pristine Ru(0001) surface, reaction TiCl3* → TiCl2* + Cl* (further dissociation; following TiCl4 → TiCl3* + Cl*; the grafted Ti is bonded to three Ru of the surface), periodic surface cell, 1.01 nm²
functional: r2SCAN+rVV10
remark: the saddle covers only a later part of the step
Bader charge on the reacting Ru atom in the transition state: 0.12 e
Bader charge on the reacting Ti atom in the transition state: 1.50 e
Bader charge on the reacting Cl atom in the transition state: -0.51 e